{"formula": "orthorhombic Pt2Hf3Sc", "sg": "Pmc21, #26", "xc": "MS0", "density of states within about 0.4 eV of the Fermi level [states/eV per atom]": 0.584}
{"formula": "tetragonal Mn4YLaSi4", "sg": "P4/mmm, #123", "case": "Zn at the Mn position, 1 in 12", "xc": "PBEsol", "substitution energy [eV]": 0.50}